Computed values

- HfS2, P-3m1 phase, with 2.08% of Hf replaced by V (3.1 × 10^20 cm^-3), non-SOC calculation, bulk layered phase, ordered array of charge-neutral dopants, undoped lattice constants from r2SCAN+rVV10: r2SCAN on r2SCAN+rVV10 geometries (remark: not checked against measurements) CBM weight on V 2.3 %, spin splitting at the bottom of the conduction band (E_minority − E_majority) -0.001 eV